Simulation summary

Formula, Space group, System, Theory, Calculated VBM–CBM gap [eV], lab value
wurtzite GaAs, -, "+2% (101̄0) biaxial strain, out-of-plane dimension fixed", DFT-PBE, 0.0, unstrained GaAs (phase not stated): band gap = 1.42 eV (crystalline material)
HfTiO4, P4/nbm, started as Pban, PW91, 2.9, "HfTiO4 (orthorhombic, Pbcn): optical gap = 3.42 eV (film, annealed, indirect allowed transition, XPS Hf:Ti 0.38:0.62, optical absorption)"